{"formula": "ordered PbS0.6Se0.2Te0.2(100)", "sg": "Imm2", "case": "4.3 Å thick film", "xc": "HSE06", "electron affinity [eV]": 3.04}
{"formula": "BaO6Cl2", "sg": "Fdd2", "case": "(010) surface, 6.7 Å film", "xc": "PBEsol", "electron affinity [eV]": 2.01}
{"formula": "ordered Cd0.5Zn0.5S(010)", "sg": "Cm", "case": "3.9 Å thick film", "xc": "HSE06", "electron affinity [eV]": 3.26}
{"formula": "Sc2Te3(010)", "sg": "P2_1/m", "case": "10.1 Å thick film", "xc": "HSE12s", "electron affinity [eV]": 4.28}